Simulation summary

Task: estimate the r²SCAN result for indium phosphide (space group F4̄3m) (sheared along [112̄] on the (111) plane with hydrostatic pressure held at 8 GPa, remaining stresses relaxed, stress and strain referenced to the hydrostatically compressed crystal).
Answer: shortest In-P distance (among the unstrained crystal's neighbours, at the highest stress) 2.48 Å and longest In-P distance (among the unstrained crystal's neighbours, at the highest stress) 2.51 Å